Computed values

| Compound | Symmetry | Functional | Result |
|---|---|---|---|
| silver rhenium fluoride Ag6ReF12 | #148 | r²SCAN | average net Bader charge per Ag atom 0.92 e; average net Bader charge per Re atom 2.76 e; average net Bader charge per F atom -0.69 e |
| K7CaGd2B15O30 | R32 | r²SCAN | number of electrons in occupied 3p states per K atom 6.0; centroid of the occupied K 3p PDOS (E_VBM = 0) -11.59 eV; number of electrons in occupied 5d states per Gd atom 1.1; centroid of the occupied Gd 5d PDOS (E_VBM = 0) -2.71 eV; number of electrons in occupied 4f states per Gd atom 7.1; centroid of the occupied Gd 4f PDOS (E_VBM = 0) -1.67 eV |
| CaMn3Ge2 | P63/mmc | r²SCAN | unscreened Drude plasma energy 3.38 eV; unscreened plasma energy (minimum over polarisation directions) 3.25 eV; energy of the lowest-lying plasmon 14.82 eV; αs (opaque sample) 54 %; light transmittance τv of a 10 nm layer 32 %; width of the photon-energy range with hyperbolic dispersion 0.00 eV |
| potassium cadmium antimonide K11Cd2Sb5 | #2 | r2SCAN+rVV10 | electron effective mass m* 0.19 m₀ |
| lithium vanadium oxide LiV2O5 | #31 | r2SCAN+U shifted to the HSE06 gap | long-wavelength limit of the optical refractive index n∞ 2.15; high-frequency relative permittivity 4.63; 589 nm refractive index 2.35; Δn(λ → ∞) 0.299; 589 nm birefringence 0.591; direct absorption onset at α = 1 μm⁻¹ 2.70 eV |
| magnesium iron gallium oxide MgFeGaO4 | #74 | r2SCAN+U | number of electrons in occupied 2p states per O atom 5.2; centroid of the occupied O 2p PDOS (E_VBM = 0) -2.91 eV |
| ScZr2Co2 | P4/mbm | r²SCAN | lightness in the CIE L*a*b* color space 79; CIE 1976 a* coordinate 0.00; color parameter b* -1; C* 1 |
| CsAs2Se3 | #62 | r2SCAN+rVV10 shifted to the HSE06 gap | long-wavelength limit of the optical refractive index n∞ 2.81; high-frequency relative permittivity 7.88; 589 nm refractive index 3.33; Δn(λ → ∞) 0.244; 589 nm birefringence 0.346; direct absorption onset at α = 1 μm⁻¹ 2.26 eV |